crystal, symmetry, method, result
BPO4, Pc, HSE06, computed minimum direct energy gap 9.38 eV
CuLi2As, F-43m, r2SCAN, V/N 13 Å³/atom
CrGd3S6, C2/m, PBE, mass density 5.54 g/cm^3; formation energy ΔEcp relative to the most competing phases 51 meV per atom; atomisation energy per atom 5.06 eV/atom
Cd2CrO4, Fd-3m, PBE, largest atomic magnetic moment 0.75 μB; net magnetization 0.00 T; magnetic energy difference ΔE = E_other − EFM (lowest-energy other order) -14 meV per magnetic atom
N2S3Cl2, P21, PBE+D3, formation enthalpy 0.2 eV/atom
PdLiH, P4/mmm, the RPA on formation and cohesion (on PBE's orbitals), formation energy in the random phase approximation -0.37 eV/atom; E_coh (RPA) 2.83 eV/atom
CuSiO2F2, P21/m, HSE06, computed minimum direct energy gap 4.80 eV
Ga3Mo3GeSi2, C2, r2SCAN, rigidity modulus 128 GPa; elastic modulus (E) 313 GPa
ordered RbMgAs0.5P0.5, P4mm, r²SCAN+rVV10, formation enthalpy -0.8 eV/atom
EuRb8Te5, I-4, PBE, mass density 3.28 g/cm^3; formation energy ΔEcp relative to the most competing phases 64 meV per atom; atomisation energy per atom 2.49 eV/atom
HfGa4, P4/mmm, PBE, formation enthalpy -0.3 eV/atom
Na3CrO4, I-42m, r2SCAN, formation enthalpy -2.0 eV/atom